Calculated properties

PBEsol+DMFT predicts that the neutral sulfur vacancy (V_S) (next to 3 In and 1 Mg) in rhombohedral Mg2TiIn3S8 (R-3m) (28-atom cell) has a largest persistent d-electron local moment in the paramagnet of 0.943 μ_B and a max. d-shell μ_inst of 1.505 μ_B.